formula; symmetry; theory; intrinsic Seebeck coefficient at 300 K with DOS scattering [μV/K]; intrinsic Seebeck coefficient at 600 K with DOS scattering [μV/K]; intrinsic Seebeck coefficient at 900 K with DOS scattering [μV/K]
Ca₄In₂N; No. 141; HSE06 + spin-orbit coupling; -12; -13; -13